Relaxed structures from a DFT study of a Ge dangling bond (backed by two Si and one Ge) near the interface of SiO2 on relaxed Si0.5Ge0.5(001)

They can include metastable forms and reference structures, such as a clean host or a free molecule. Learned potentials proposed many of the starting structures, and made any amorphous part.

A reaction's end (Ge47H5O72Si89, charge +1), relaxed in r2SCAN:
213
Lattice="11.1006 0 0 0 11.1006 0 0.0499 0.6202 30.3851" pbc="T T T"
O 10.445 5.546 0.135
O 10.958 0.372 0.329
O 5.375 9.192 0.41
Ge 6.645 1.165 0.525
Ge 1.687 7.332 0.483
O 3.536 10.966 0.453
Si 4.697 4.786 0.702
Si 6.618 6.303 0.735
Si 0.967 1.481 0.803
Si 9.932 10.285 0.811
Si 9.525 4.454 0.908
Si 5.856 8.307 1.706
Si 2.713 0.329 1.826
Ge 5.631 2.937 1.916
Si 2.853 5.746 1.876
Ge 0.111 8.575 1.927
Si 8.235 0.17 2.049
Ge 10.978 3.043 2.109
Si 8.196 5.656 2.323
Ge 4.235 7.188 3.225
Ge 4.13 1.597 3.29
Si 1.459 4.389 3.305
Ge 9.734 7.184 3.346
Si 6.982 9.747 3.299
Si 1.536 9.903 3.302
Ge 9.599 1.579 3.457
Si 6.937 4.173 3.548
Ge 5.534 11.185 4.64
Ge 0.039 0.131 4.692
Si 2.79 2.999 4.705
Ge 0.035 5.724 4.713
Ge 5.51 5.684 4.731
Si 2.862 8.536 4.695
Si 8.373 8.53 4.763
Si 8.328 2.926 4.922
Ge 6.935 1.463 6.15
Ge 1.434 1.569 6.088
Si 4.116 4.341 6.138
Ge 1.464 7.131 6.088
Ge 6.995 7.082 6.099
Si 4.165 9.884 6.112
Si 9.73 9.892 6.128
Si 9.738 4.354 6.15
Ge 0.043 2.975 7.509
Ge 5.549 2.956 7.498
Si 2.767 5.7 7.508
Si 8.346 5.691 7.511
Ge 0.041 8.527 7.505
Ge 5.59 8.528 7.484
Si 2.79 11.241 7.482
Si 8.351 11.214 7.522
Ge 4.136 1.546 8.89
Ge 9.713 1.551 8.885
Si 1.43 4.336 8.903
Si 6.988 4.315 8.885
Ge 4.156 7.113 8.865
Ge 9.699 7.109 8.89
Si 1.445 9.89 8.9
Si 6.991 9.872 8.901
Si 2.797 2.973 10.267
Si 8.359 2.96 10.268
Ge 5.562 5.692 10.252
Ge 11.093 5.67 10.276
Si 2.806 8.513 10.272
Si 8.331 8.518 10.277
Ge 0.032 11.248 10.295
Ge 5.583 11.25 10.278
Si 4.159 4.324 11.637
Ge 1.435 7.07 11.644
Si 4.175 9.877 11.648
Si 9.691 9.874 11.644
Ge 1.452 1.594 11.689
Ge 7.006 1.575 11.682
Si 9.693 4.308 11.677
Ge 6.963 7.108 11.665
Ge 5.614 3.058 13.047
Si 2.757 5.607 13.034
Si 8.314 5.675 13.024
Ge 11.082 8.474 12.99
Si 2.869 11.276 13.018
Ge 0.025 2.997 13.102
Ge 5.532 8.509 13.079
Si 8.359 11.233 13.055
Si 1.399 9.918 14.254
Ge 4.259 1.607 14.419
Ge 4.078 7.02 14.41
Ge 9.702 7.011 14.408
Si 7.022 9.834 14.427
Ge 9.69 1.578 14.461
Si 1.443 4.316 14.55
Si 6.942 4.457 14.509
Si 2.513 8.387 15.633
Si 8.343 3.063 15.8
Si 8.374 8.453 15.781
Ge 0.045 11.195 15.758
Ge 5.797 11.337 15.803
Si 2.816 2.884 15.895
Ge 0.047 5.743 15.948
Ge 5.509 5.829 15.969
H 3.834 9.047 16.224
Si 1.915 0.9 16.971
Si 10.167 9.403 16.973
Ge 3.857 10.532 17.036
Si 0.785 7.736 17.138
Si 7.178 1.626 17.195
Ge 9.838 4.164 17.328
Si 4.206 4.268 17.265
Si 6.944 7.313 17.28
H 10.836 3.091 17.787
O 8.392 0.955 18.094
O 7.635 6.19 18.222
O 6.368 8.458 18.319
Si 5.464 2.618 18.43
O 3.272 5.115 18.365
H 3.888 9.826 18.384
O 9.793 9.852 18.512
O 1.781 0.759 18.632
O 4.299 1.466 18.73
O 1.025 7.633 18.77
Si 8.783 5.429 19.065
Si 8.911 11.013 19.222
Si 2.883 1.534 19.547
O 0.871 5.168 19.542
O 2.293 3.013 19.584
Si 2.372 4.598 19.62
O 9.811 6.558 19.637
Si 6.548 9.091 19.808
O 7.574 10.337 19.839
O 6.024 3.055 19.886
Si 0.31 6.655 19.857
O 9.844 0.677 20.312
O 8.059 4.678 20.307
O 5.099 9.613 20.34
Si 6.626 4.176 20.878
O 5.549 5.381 20.918
O 7.072 7.968 20.866
O 3.171 1.009 21.024
O 2.968 5.002 21.052
O 3.879 7.417 21.098
O 0.662 7.128 21.348
Si 4.18 5.905 21.588
Si 4.31 8.899 21.579
Si 10.411 11.404 21.795
O 3.014 9.729 22.033
O 9.929 9.88 22.003
O 0.917 11.429 22.023
Si 2.511 11.262 22.233
O 6.822 3.469 22.299
Si 6.84 7.95 22.479
O 5.417 8.701 22.766
O 9.741 1.273 22.882
Si 0.53 6.894 22.942
O 6.85 6.44 23.033
O 4.191 5.794 23.197
O 11.006 5.449 23.289
O 8.004 8.697 23.262
Si 9.54 9.111 23.361
O 10.605 7.945 23.58
O 3.055 0.661 23.664
O 1.961 7.066 23.65
Si 6.505 3.052 23.827
O 5.093 2.292 23.942
Si 9.215 1.971 24.239
O 9.691 3.486 24.183
O 7.604 1.969 24.295
Si 3.2 6.329 24.37
Si 10.075 4.988 24.531
Si 7.15 5.925 24.55
O 9.59 10.05 24.634
Si 3.993 1.427 24.747
O 6.552 4.423 24.705
O 8.751 5.894 24.711
O 2.732 5.064 25.238
O 3.942 7.405 25.308
O 3.058 2.477 25.529
O 9.779 1.287 25.593
O 6.516 6.987 25.601
O 4.67 11.531 25.841
O 10.888 5.062 25.915
Si 10.142 10.842 25.889
O 0.646 10.664 26.026
Si 3.138 3.9 26.273
Si 5.183 7.58 26.333
O 5.252 9.138 26.773
O 4.588 4.172 26.928
Si 4.488 10.532 27.12
O 9.456 10.24 27.227
O 2.898 10.286 27.316
Si 1.43 10.912 27.427
O 2.133 3.877 27.51
Si 10.61 5.027 27.499
O 1.373 1.388 27.72
O 4.959 6.684 27.663
O 9.104 5.543 27.82
O 10.798 3.514 28.089
Si 5.148 5.132 28.099
O 0.568 6.049 28.19
Si 1.177 2.867 28.304
O 6.697 4.696 28.255
O 5.008 11.154 28.542
Si 10.141 9.694 28.586
O 0.606 10.158 28.599
O 10.188 8.097 28.754
Si 7.969 5.386 28.958
Si 0.159 7.048 29.4
O 4.4 4.961 29.527
O 7.44 6.787 29.632
H 7.419 2.301 29.676
O 9.316 10.325 29.819
O 1.592 2.852 29.858
O 8.578 4.436 30.142
Si 5.05 11.268 30.181
H 2.77 8.953 30.357

A reaction's end (Ge47H5O72Si89, charge +1), relaxed in r2SCAN:
213
Lattice="11.1006 0 0 0 11.1006 0 0.0499 0.6202 30.3851" pbc="T T T"
O 10.445 5.546 0.134
O 10.956 0.371 0.328
O 5.372 9.19 0.414
Ge 6.644 1.164 0.527
Ge 1.687 7.33 0.483
O 3.535 10.966 0.451
Si 4.697 4.785 0.7
Si 6.619 6.302 0.734
Si 0.965 1.481 0.8
Si 9.931 10.283 0.809
Si 9.526 4.453 0.906
Si 5.856 8.304 1.708
Si 2.711 0.329 1.824
Ge 5.629 2.935 1.916
Si 2.853 5.744 1.876
Ge 0.108 8.573 1.925
Si 8.234 0.167 2.048
Ge 10.977 3.041 2.109
Si 8.195 5.652 2.322
Ge 4.234 7.185 3.226
Ge 4.128 1.594 3.29
Si 1.459 4.386 3.305
Ge 9.732 7.181 3.345
Si 6.981 9.744 3.299
Si 1.532 9.901 3.3
Ge 9.598 1.576 3.457
Si 6.935 4.171 3.547
Ge 5.532 11.181 4.639
Ge 0.037 0.128 4.692
Si 2.788 2.996 4.705
Ge 0.033 5.721 4.712
Ge 5.509 5.68 4.732
Si 2.858 8.534 4.693
Si 8.371 8.527 4.762
Si 8.325 2.923 4.922
Ge 6.931 1.46 6.148
Ge 1.431 1.566 6.088
Si 4.114 4.337 6.138
Si 9.735 4.351 6.15
Ge 1.462 7.127 6.087
Ge 6.992 7.079 6.099
Si 4.161 9.881 6.111
Si 9.728 9.888 6.127
Ge 0.04 2.972 7.509
Ge 5.547 2.952 7.499
Si 2.763 5.694 7.509
Si 8.344 5.688 7.511
Ge 0.039 8.523 7.503
Ge 5.581 8.52 7.483
Si 2.791 11.242 7.482
Si 8.345 11.209 7.52
Ge 4.133 1.549 8.895
Ge 9.707 1.547 8.881
Si 1.426 4.331 8.907
Si 6.985 4.311 8.885
Ge 4.151 7.102 8.869
Ge 9.699 7.104 8.89
Si 1.448 9.885 8.894
Si 6.98 9.867 8.894
Si 2.793 2.974 10.279
Si 8.357 2.958 10.267
Ge 5.555 5.678 10.259
Ge 11.095 5.667 10.282
Si 2.8 8.504 10.273
Si 8.318 8.511 10.265
Ge 0.035 11.244 10.281
Ge 5.576 11.244 10.277
Si 4.168 9.871 11.646
Si 9.691 9.866 11.614
Ge 1.445 1.585 11.689
Ge 6.999 1.574 11.676
Si 4.148 4.327 11.664
Si 9.692 4.303 11.679
Ge 1.433 7.066 11.656
Ge 6.958 7.099 11.661
Si 8.303 5.663 13.021
Ge 11.053 8.466 12.975
Si 2.825 11.231 13.018
Si 8.39 11.247 13.021
Ge 0.032 2.999 13.105
Ge 5.599 3.033 13.065
Si 2.771 5.637 13.072
Ge 5.529 8.503 13.071
Si 1.363 9.868 14.261
Ge 4.194 1.578 14.418
Ge 9.692 6.996 14.404
Si 7.07 9.819 14.366
Ge 9.703 1.575 14.461
Si 6.931 4.448 14.51
Ge 4.091 7.063 14.463
Si 1.447 4.317 14.56
Ge 5.915 0.326 15.67
Si 2.55 8.43 15.687
Si 8.347 3.064 15.79
Si 8.377 8.453 15.777
Ge 0.05 11.199 15.768
Si 2.816 2.883 15.916
Ge 0.032 5.726 15.952
Ge 5.521 5.828 15.977
H 5.046 10.328 16.635
Si 1.921 0.911 16.999
Si 10.169 9.399 16.97
Ge 3.435 10.128 17.018
Si 0.778 7.724 17.104
Si 7.201 1.634 17.215
Ge 9.827 4.16 17.341
Si 4.226 4.265 17.274
Si 6.944 7.322 17.282
H 10.814 3.078 17.803
O 8.418 0.95 18.087
O 7.643 6.212 18.232
O 6.362 8.474 18.313
Si 5.469 2.605 18.445
O 3.294 5.11 18.374
H 3.717 9.774 18.473
O 9.792 9.835 18.515
O 1.77 0.788 18.659
O 1.026 7.638 18.744
O 4.312 1.476 18.763
Si 8.786 5.445 19.074
Si 8.924 11.005 19.223
O 0.88 5.175 19.523
Si 2.896 1.541 19.565
O 2.309 3.023 19.611
Si 2.38 4.606 19.625
O 9.822 6.568 19.633
Si 0.324 6.665 19.84
Si 6.545 9.104 19.804
O 7.575 10.348 19.833
O 6.078 3.057 19.874
O 9.857 0.675 20.309
O 8.071 4.708 20.328
O 5.099 9.63 20.339
Si 6.64 4.182 20.883
O 5.544 5.369 20.914
O 7.071 7.98 20.86
O 3.173 1.012 21.043
O 2.957 5.029 21.058
O 3.901 7.426 21.099
O 0.677 7.133 21.333
Si 4.186 5.912 21.59
Si 4.318 8.911 21.581
Si 10.415 11.404 21.797
O 3.015 9.729 22.04
O 9.928 9.881 21.998
O 0.918 11.426 22.039
Si 2.513 11.261 22.245
O 6.828 3.471 22.302
Si 6.844 7.957 22.475
O 5.428 8.719 22.767
O 9.735 1.276 22.877
Si 0.54 6.894 22.927
O 6.845 6.445 23.024
O 4.2 5.798 23.199
O 11.012 5.451 23.277
O 8.014 8.691 23.26
Si 9.548 9.109 23.357
O 1.968 7.065 23.642
O 10.617 7.946 23.568
O 3.058 0.655 23.677
Si 6.508 3.056 23.829
O 5.097 2.293 23.943
Si 9.22 1.974 24.238
O 9.702 3.488 24.18
O 7.609 1.977 24.303
Si 3.204 6.331 24.368
Si 10.08 4.993 24.52
Si 7.151 5.93 24.541
O 9.599 10.046 24.631
O 6.551 4.43 24.703
O 8.753 5.896 24.693
Si 3.998 1.429 24.752
O 2.734 5.067 25.237
O 3.943 7.408 25.307
O 3.062 2.481 25.53
O 9.787 1.286 25.587
O 6.521 6.993 25.593
O 4.678 11.537 25.848
O 10.888 5.075 25.907
Si 10.149 10.841 25.884
O 0.653 10.663 26.024
Si 3.14 3.904 26.272
Si 5.187 7.583 26.33
O 5.256 9.14 26.772
O 4.591 4.174 26.927
Si 4.493 10.534 27.122
O 9.461 10.241 27.222
O 2.903 10.288 27.317
Si 1.435 10.913 27.426
O 2.136 3.88 27.51
Si 10.61 5.031 27.491
O 1.376 1.389 27.717
O 4.967 6.686 27.659
O 9.104 5.545 27.816
O 10.798 3.516 28.075
Si 5.152 5.134 28.097
O 0.569 6.049 28.188
Si 1.176 2.869 28.299
O 6.699 4.694 28.255
O 5.013 11.152 28.545
Si 10.145 9.695 28.583
O 0.609 10.159 28.598
O 10.191 8.098 28.752
Si 7.971 5.386 28.956
Si 0.16 7.047 29.399
O 4.402 4.964 29.524
O 7.442 6.785 29.632
H 7.419 2.301 29.678
O 9.316 10.325 29.815
O 1.584 2.856 29.856
O 8.582 4.435 30.138
Si 5.051 11.267 30.183
H 2.771 8.951 30.36

A reaction's end (Ge47H5O72Si89, charge +1), relaxed in HSE06:
213
Lattice="11.1006 0 0 0 11.1006 0 0.0499 0.6202 30.3851" pbc="T T T"
O 10.432 5.562 0.162
O 10.95 0.362 0.356
O 5.377 9.187 0.423
Ge 6.649 1.159 0.529
Ge 1.688 7.324 0.502
O 3.545 10.959 0.469
Si 4.702 4.794 0.726
Si 0.963 1.473 0.797
Si 6.62 6.303 0.764
Si 9.932 10.272 0.829
Si 9.522 4.459 0.926
Si 5.856 8.308 1.721
Si 2.713 0.332 1.828
Ge 5.636 2.933 1.922
Si 2.856 5.746 1.896
Ge 0.115 8.569 1.945
Si 8.233 0.164 2.058
Ge 10.986 3.043 2.112
Si 8.197 5.654 2.346
Ge 4.235 7.193 3.236
Ge 4.128 1.601 3.296
Si 1.464 4.386 3.317
Si 6.983 9.745 3.309
Si 1.539 9.908 3.309
Ge 9.735 7.185 3.363
Ge 9.6 1.579 3.459
Si 6.936 4.167 3.559
Ge 5.533 11.185 4.642
Ge 0.039 0.132 4.695
Si 2.792 3.001 4.715
Ge 0.037 5.721 4.722
Ge 5.511 5.684 4.735
Si 2.865 8.543 4.702
Si 8.373 8.532 4.774
Si 8.331 2.925 4.929
Ge 1.435 1.568 6.093
Si 4.116 4.344 6.143
Ge 1.467 7.133 6.092
Ge 6.996 7.08 6.104
Si 4.166 9.888 6.118
Si 9.731 9.895 6.133
Ge 6.935 1.46 6.153
Si 9.738 4.354 6.156
Ge 0.045 2.976 7.512
Ge 5.551 2.959 7.499
Si 2.769 5.703 7.512
Si 8.348 5.69 7.515
Ge 0.042 8.53 7.507
Ge 5.592 8.53 7.486
Si 2.791 11.243 7.486
Si 8.353 11.214 7.526
Ge 4.137 1.549 8.892
Ge 9.714 1.554 8.887
Si 1.433 4.339 8.904
Si 6.991 4.316 8.886
Ge 4.157 7.117 8.867
Ge 9.699 7.112 8.892
Si 1.448 9.892 8.901
Si 6.995 9.872 8.902
Si 2.798 2.978 10.267
Si 8.361 2.964 10.267
Ge 5.565 5.694 10.251
Ge 11.096 5.673 10.275
Si 2.807 8.517 10.272
Si 8.332 8.521 10.279
Ge 0.035 11.25 10.295
Ge 5.586 11.252 10.275
Si 4.159 4.329 11.635
Ge 1.438 7.073 11.643
Si 4.176 9.881 11.644
Si 9.693 9.877 11.642
Ge 1.454 1.597 11.689
Ge 7.008 1.577 11.678
Si 9.693 4.312 11.674
Ge 6.963 7.11 11.666
Ge 5.616 3.062 13.041
Si 2.76 5.61 13.031
Si 8.318 5.678 13.02
Ge 11.086 8.479 12.988
Si 8.361 11.235 13.048
Si 2.874 11.28 13.014
Ge 0.025 3.003 13.099
Ge 5.529 8.512 13.077
Si 1.406 9.925 14.248
Ge 4.262 1.611 14.414
Ge 4.073 7.026 14.411
Ge 9.704 7.017 14.403
Si 7.025 9.838 14.417
Ge 9.687 1.583 14.453
Si 1.444 4.323 14.543
Si 6.946 4.458 14.502
Si 2.508 8.398 15.634
Ge 0.049 11.202 15.742
Si 8.343 3.065 15.795
Si 8.374 8.46 15.772
Ge 5.801 11.341 15.792
Si 2.816 2.89 15.88
Ge 0.046 5.748 15.941
Ge 5.514 5.829 15.959
H 3.829 9.05 16.221
Si 1.917 0.912 16.956
Si 10.167 9.415 16.959
Ge 3.855 10.547 17.026
Si 0.775 7.743 17.135
Si 7.175 1.632 17.191
Si 4.205 4.268 17.249
Ge 9.847 4.16 17.318
Si 6.951 7.312 17.268
H 10.844 3.084 17.772
O 8.374 0.97 18.11
O 7.661 6.192 18.194
O 3.276 5.117 18.345
O 6.37 8.447 18.31
Si 5.454 2.62 18.414
H 3.887 9.834 18.372
O 9.793 9.878 18.491
O 1.779 0.777 18.615
O 4.292 1.466 18.705
O 1.004 7.634 18.767
Si 8.785 5.42 19.054
Si 8.906 11.018 19.22
Si 2.883 1.542 19.532
O 0.879 5.169 19.519
O 2.307 3.024 19.572
Si 2.38 4.607 19.601
O 9.81 6.535 19.646
Si 6.547 9.084 19.795
O 7.578 10.322 19.827
O 6.002 3.062 19.869
Si 0.307 6.646 19.854
O 9.833 0.671 20.323
O 8.042 4.667 20.279
O 5.097 9.611 20.315
Si 6.616 4.168 20.866
O 5.547 5.375 20.933
O 7.059 7.967 20.859
O 3.172 1.02 21.007
O 2.971 5.02 21.028
O 3.892 7.426 21.104
O 0.66 7.104 21.347
Si 4.178 5.912 21.587
Si 4.316 8.914 21.566
Si 10.421 11.411 21.801
O 3.021 9.747 22.015
O 9.962 9.887 22.024
O 0.926 11.451 22.01
Si 2.517 11.277 22.22
O 6.827 3.452 22.277
Si 6.834 7.968 22.47
O 5.423 8.737 22.751
O 9.755 1.274 22.893
Si 0.519 6.878 22.941
O 6.83 6.466 23.036
O 4.165 5.795 23.192
O 8.005 8.714 23.232
O 10.997 5.436 23.293
Si 9.542 9.106 23.362
O 10.586 7.923 23.567
O 3.059 0.669 23.653
O 1.941 7.058 23.664
Si 6.51 3.046 23.807
O 5.119 2.255 23.924
O 9.752 3.462 24.236
O 7.626 1.994 24.293
Si 9.234 1.964 24.254
Si 3.188 6.328 24.373
Si 10.075 4.984 24.542
Si 7.13 5.921 24.538
Si 4.006 1.419 24.739
O 6.52 4.423 24.671
O 8.728 5.856 24.69
O 9.576 10.009 24.658
O 2.741 5.066 25.251
O 3.939 7.403 25.303
O 3.095 2.489 25.516
O 9.764 1.25 25.602
O 6.508 6.976 25.6
O 4.662 11.522 25.842
O 10.871 5.12 25.928
Si 10.128 10.81 25.902
O 0.631 10.629 26.031
Si 3.148 3.899 26.279
Si 5.177 7.577 26.33
O 5.243 9.134 26.768
O 4.583 4.176 26.96
Si 4.481 10.526 27.122
O 9.448 10.224 27.246
O 2.892 10.286 27.315
Si 1.421 10.9 27.422
O 2.125 3.857 27.498
Si 10.6 5.034 27.509
O 1.354 1.378 27.689
O 4.957 6.688 27.662
O 9.098 5.544 27.847
O 10.788 3.508 28.056
Si 5.145 5.144 28.12
O 0.564 6.028 28.225
Si 1.159 2.853 28.281
O 6.691 4.705 28.281
O 5.001 11.137 28.548
Si 10.145 9.686 28.6
O 0.604 10.16 28.605
O 10.203 8.092 28.76
Si 7.965 5.39 28.983
Si 0.158 7.04 29.421
O 4.402 4.992 29.549
H 7.425 2.299 29.681
O 7.436 6.785 29.663
O 1.563 2.827 29.836
O 9.325 10.308 29.837
O 8.577 4.44 30.163
Si 5.051 11.258 30.186
H 2.772 8.941 30.367

A reaction's end (Ge47H5O72Si89, charge +1), relaxed in HSE06:
213
Lattice="11.1006 0 0 0 11.1006 0 0.0499 0.6202 30.3851" pbc="T T T"
O 10.423 5.567 0.162
O 10.944 0.36 0.357
O 5.373 9.185 0.426
Ge 6.643 1.157 0.532
Ge 1.683 7.323 0.503
O 3.541 10.957 0.47
Si 4.697 4.792 0.727
Si 0.958 1.471 0.796
Si 6.617 6.3 0.765
Si 9.926 10.269 0.828
Si 9.518 4.459 0.927
Si 5.852 8.305 1.723
Si 2.706 0.33 1.828
Ge 5.63 2.93 1.925
Si 2.851 5.744 1.898
Ge 0.108 8.567 1.946
Si 8.229 0.161 2.059
Ge 10.982 3.042 2.113
Si 8.191 5.65 2.348
Ge 4.23 7.191 3.239
Ge 4.122 1.598 3.299
Si 1.459 4.385 3.32
Si 6.978 9.742 3.311
Si 1.532 9.906 3.31
Ge 9.729 7.182 3.365
Ge 9.595 1.578 3.46
Si 6.93 4.164 3.562
Ge 5.527 11.181 4.644
Ge 0.033 0.13 4.697
Si 2.785 2.999 4.718
Ge 0.031 5.718 4.725
Ge 5.505 5.682 4.738
Si 2.857 8.541 4.703
Si 8.367 8.529 4.777
Si 8.325 2.921 4.931
Ge 1.428 1.566 6.096
Si 4.11 4.342 6.146
Ge 1.462 7.131 6.095
Ge 6.99 7.077 6.108
Si 4.159 9.884 6.122
Si 9.724 9.893 6.135
Ge 6.928 1.457 6.154
Si 9.732 4.351 6.16
Ge 0.038 2.974 7.517
Ge 5.545 2.956 7.502
Si 2.762 5.699 7.517
Si 8.342 5.688 7.519
Ge 0.037 8.529 7.509
Ge 5.581 8.521 7.491
Si 2.787 11.243 7.489
Si 8.342 11.21 7.528
Ge 4.129 1.552 8.899
Ge 9.704 1.55 8.887
Si 1.426 4.336 8.91
Si 6.984 4.312 8.89
Ge 4.149 7.107 8.879
Ge 9.697 7.11 8.894
Si 1.445 9.891 8.901
Si 6.981 9.867 8.903
Si 2.79 2.98 10.28
Si 8.355 2.963 10.27
Ge 5.557 5.679 10.266
Ge 11.093 5.672 10.282
Si 2.799 8.516 10.279
Si 8.32 8.515 10.275
Ge 0.028 11.247 10.29
Ge 5.573 11.247 10.279
Si 9.685 9.872 11.631
Ge 1.437 1.597 11.689
Ge 7.003 1.569 11.676
Si 4.145 4.325 11.668
Si 9.688 4.311 11.678
Ge 1.435 7.073 11.653
Ge 6.957 7.104 11.666
Si 4.167 9.878 11.655
Si 8.305 5.668 13.023
Ge 11.056 8.463 12.981
Si 8.37 11.239 13.038
Si 2.826 11.253 13.015
Ge 0.024 3.012 13.105
Ge 5.615 3.037 13.058
Si 2.771 5.645 13.065
Ge 5.532 8.51 13.077
Si 1.371 9.886 14.26
Ge 4.212 1.582 14.429
Ge 9.688 7.005 14.411
Si 7.042 9.833 14.398
Ge 9.686 1.584 14.452
Si 1.44 4.345 14.547
Si 6.937 4.449 14.514
Ge 4.085 7.072 14.458
Si 2.579 8.461 15.704
Ge 0.046 11.22 15.747
Si 8.338 3.054 15.797
Si 8.377 8.466 15.774
Ge 5.81 11.296 15.804
Si 2.811 2.921 15.886
Ge 0.039 5.75 15.95
Ge 5.523 5.835 15.968
Ge 3.664 10.404 16.496
Si 1.921 0.955 16.944
Si 10.173 9.425 16.957
Si 0.785 7.756 17.106
Si 7.169 1.625 17.201
Ge 9.835 4.162 17.327
Si 4.222 4.27 17.255
Si 6.952 7.322 17.276
H 10.829 3.084 17.787
O 8.373 0.952 18.102
O 7.662 6.212 18.213
O 6.359 8.459 18.315
Si 5.465 2.62 18.427
O 3.288 5.103 18.358
O 9.797 9.87 18.495
O 1.829 0.747 18.591
H 2.929 9.458 18.582
O 4.32 1.483 18.748
O 1.014 7.646 18.746
H 3.639 9.584 18.803
Si 8.792 5.439 19.064
Si 8.914 11.013 19.221
Si 2.899 1.537 19.529
O 0.888 5.178 19.512
O 2.283 3.008 19.568
Si 2.379 4.592 19.604
O 9.826 6.557 19.634
Si 0.324 6.66 19.839
Si 6.555 9.086 19.802
O 7.587 10.321 19.838
O 6.064 3.081 19.854
O 9.843 0.675 20.316
O 8.066 4.706 20.313
O 5.107 9.615 20.328
Si 6.638 4.184 20.874
O 5.549 5.374 20.931
O 7.064 7.965 20.863
O 3.159 1.013 21.01
O 2.975 5.006 21.029
O 3.898 7.423 21.107
O 0.675 7.111 21.336
Si 4.179 5.905 21.586
Si 4.322 8.909 21.577
Si 10.418 11.412 21.799
O 3.027 9.742 22.022
O 9.938 9.894 22.016
O 0.922 11.431 22.021
Si 2.515 11.271 22.225
O 6.831 3.459 22.284
Si 6.839 7.959 22.475
O 5.429 8.73 22.759
O 9.757 1.283 22.886
Si 0.528 6.885 22.93
O 6.829 6.456 23.038
O 4.167 5.789 23.191
O 8.01 8.698 23.243
O 10.998 5.447 23.287
Si 9.543 9.108 23.359
O 10.602 7.938 23.556
O 3.061 0.667 23.656
O 1.948 7.058 23.657
Si 6.514 3.047 23.811
O 5.123 2.254 23.927
O 9.756 3.47 24.23
O 7.632 1.995 24.295
Si 9.24 1.97 24.25
Si 3.19 6.326 24.372
Si 10.079 4.992 24.538
Si 7.133 5.92 24.542
Si 4.009 1.419 24.74
O 6.525 4.421 24.68
O 8.731 5.862 24.689
O 9.578 10.015 24.652
O 2.739 5.065 25.25
O 3.942 7.4 25.302
O 3.096 2.489 25.515
O 9.774 1.256 25.596
O 6.51 6.976 25.602
O 4.663 11.522 25.845
O 10.873 5.124 25.926
Si 10.132 10.815 25.898
O 0.634 10.628 26.029
Si 3.146 3.899 26.279
Si 5.178 7.576 26.331
O 5.243 9.133 26.768
O 4.581 4.177 26.96
Si 4.482 10.524 27.124
O 9.45 10.229 27.241
O 2.893 10.284 27.316
Si 1.421 10.899 27.421
O 2.123 3.856 27.498
Si 10.597 5.034 27.506
O 1.354 1.377 27.687
O 4.958 6.688 27.662
O 9.095 5.542 27.845
O 10.785 3.506 28.049
Si 5.144 5.143 28.121
O 0.56 6.025 28.228
Si 1.156 2.851 28.279
O 6.689 4.702 28.282
Si 10.144 9.687 28.596
O 0.603 10.16 28.604
O 4.999 11.135 28.55
O 10.202 8.093 28.754
Si 7.963 5.388 28.983
Si 0.153 7.04 29.42
O 4.399 4.991 29.549
H 7.42 2.298 29.685
O 7.434 6.782 29.664
O 1.556 2.826 29.835
O 9.322 10.307 29.834
O 8.576 4.438 30.162
Si 5.047 11.255 30.188
H 2.767 8.94 30.37
